Computed values

Formula  Symmetry  Case  Method  Remark  Result
AlAs3Ga4N2  R3m  -  r2SCAN  without LO-TO splitting  highest phonon wavenumber at q = 0 (without LO–TO splitting) 691 cm-1
Hf4RuV  P4/mmm  -  SevenNet-0 (machine-learned potential)  not the ground state; without LO-TO splitting  highest phonon wavenumber at q = 0 (without LO–TO splitting) 188 cm-1
AlAuCuZr  F-43m  -  PBEsol  -  ΔE_f -0.46 eV per atom
Ag2CdSeSiTe3  Cm  (100) in-plane biaxial strain of -2.4%  PET-OMat-S (machine-learned potential)  without LO-TO splitting  highest phonon wavenumber at q = 0 (without LO–TO splitting) 366 cm-1